DFT results

According to Boltzmann equation in r²SCAN+rVV10, with Ga's mass set to 27, GaAl4P5 (Cmc21) (temperature: 300, grain: 20, mass of: Ga, mass: 27.0) has an orientationally averaged lattice thermal conductivity κ_lat with boundary scattering in 20 nm grains and the mass of one element changed (r²SCAN-BTE, T = 300 K) of 11.64 W/(m K).
At the Boltzmann equation in r²SCAN, with O's mass set to 24 level, hexagonal CaO (calcium oxide) (P6₃/mmc, #194) (temperature: 300, grain: 20, mass of: O, mass: 24.0) shows an orientationally averaged lattice thermal conductivity κ_lat with boundary scattering in 20 nm grains and the mass of one element changed (r²SCAN-BTE, T = 300 K) of 12.75 W/(m K).
According to Boltzmann equation in r²SCAN, with Al's mass set to 10.8, tetragonal AlMnSi (I4mm, #107) (temperature: 300, grain: 20, mass of: Al, mass: 10.8) has an orientationally averaged lattice thermal conductivity κ_lat with boundary scattering in 20 nm grains and the mass of one element changed (r²SCAN-BTE, T = 300 K) of 13.08 W/(m K).
At the Boltzmann equation in r²SCAN, with Si's mass set to 72.6 level, tetragonal Ga₂N₄SiZn (I4̄2m, #121) (temperature: 300, grain: 20, mass of: Si, mass: 72.6) shows an orientationally averaged lattice thermal conductivity κ_lat with boundary scattering in 20 nm grains and the mass of one element changed (r²SCAN-BTE, T = 300 K) of 10.15 W/(m K).
According to Boltzmann equation in r²SCAN, with Ga's mass set to 27, CuAu-ordered AlGaN₂ (P4̄m2, #115) (temperature: 300, grain: 20, mass of: Ga, mass: 27.0) has an orientationally averaged lattice thermal conductivity κ_lat with boundary scattering in 20 nm grains and the mass of one element changed (r²SCAN-BTE, T = 300 K) of 31.76 W/(m K).
At the Boltzmann equation in r²SCAN+rVV10, with Ta's mass set to 51 level, half-Heusler GeIrTa (temperature: 300, grain: 20, mass of: Ta, mass: 51.0) shows an orientationally averaged lattice thermal conductivity κ_lat with boundary scattering in 20 nm grains and the mass of one element changed (r²SCAN-BTE, T = 300 K) of 7.07 W/(m K).